According to mBEEF, MgBa4S5 (R-3m) has a formation energy from the elements of -2.15 eV per atom. According to DFT-LDA, ZrNbGeS6 (P3m1) has a formation energy from the elements of -1.08 eV per atom. According to PET-OMat-S (machine-learned potential), In3Co3Ir3Hf2Lu (Imm2) (remark: not the ground state) has a formation energy from the elements of -0.46 eV per atom. At the DFT (PBEsol) level, GaCdSbSe (R3m) shows a formation energy from the elements of -0.33 eV per atom. At the DFT-LDA level, CsBrCl2 (R-3m) shows a formation energy from the elements of -1.40 eV per atom. At the MACE-MPA-0 (machine-learned potential) level, AgSrO2 (C2/m) shows a formation energy from the elements of -1.61 eV per atom. At the PET-OMat-S (machine-learned potential) level, LuSH (P-6m2) shows a formation energy from the elements of -1.52 eV per atom. According to WC, Cu2V (Cmcm) (remark: doubtful: it includes the strain energy of another functional's geometry) has a formation energy from the elements of 0.17 eV per atom.